Simulation summary

| Crystal | Space group | System | Theory | Result |
|---|---|---|---|---|
| YSc2Al3N6 | Amm2, no. 38 | - | r²SCAN | effective mass of electrons 0.43 m₀ |
| bilayer Ruddlesden-Popper Sr3Mo2O7 | - | (001)-plane biaxial strain: +1% | PET-OMAD-S (machine-learned potential) | average volume per atom 13.4 Å³ per atom |
| NbAl | P-6m2, no. 187 | - | LAK | E_f -0.26 eV/atom |
| TaVN2 | P3m1 | - | vdW-DF-C09 | density of states within about 0.2 eV of the Fermi energy 0.460 states/eV per atom |
| Pd3Au3Sn2 | R-3m | - | r²SCAN | density of states within about 0.2 eV of the Fermi energy 0.346 states/eV per atom |
| InGaS2 | P63mc, no. 186 | - | r²SCAN+D3(BJ) | harmonic mean of the directional hole effective masses 0.401 m₀ |
| Au2CuSn3 | C2/m, no. 12 | -1% axial strain in the [010] direction | PBEsol | density of states within about 0.4 eV of the Fermi energy 0.357 states/eV per atom; uniaxial stress (tension positive) -0.326 GPa |
| ZrTaC2 | Pmm2, no. 25 | (010)-plane biaxial strain: +1% | PBEsol | density of states within about 0.2 eV of the Fermi energy 0.696 states/eV per atom; mean Fermi velocity ⟨vF⟩ 3.094 10⁵ m/s |